Calculated properties

| compound | symmetry | case | theory | remark | binding energy of interstitial He to the vacancy (positive if they attract, without zero-point energy) [eV] | binding energy of interstitial He to the vacancy (positive if they attract, with zero-point energy from r2SCAN) [eV] |
|---|---|---|---|---|---|---|
| WSi2 | I4/mmm, tetragonal | He bound to the Si vacancy, He with 9 Si and 5 W neighbors | PBEsol on rescaled r²SCAN geometries | not checked against measurements | 3.53 | 3.58 |